Calculated properties

Calculations on a two-atom system of uncharged Mg and In in free space (lowest state found, E(AB) − E(A) − E(B)) with scalar-relativistic CCSD(T) (remark: not checked against measurements) yield a V(r = 1.8 Å) of 5.740 eV, a V(r = 2 Å) of 2.852 eV, a V(r = 2.2 Å) of 1.241 eV, a V(r = 2.4 Å) of 0.381 eV, a V(r = 2.6 Å) of -0.044 eV and a V(r = 2.8 Å) of -0.223 eV.
Calculations on a two-atom system of uncharged Zn and Hf in free space (lowest state found, E(AB) − E(A) − E(B)) with scalar-relativistic r2SCAN (remark: not checked against measurements) yield a V(r = 0.8 Å) of 423.2 eV and a V(r = 0.9 Å) of 252.0 eV.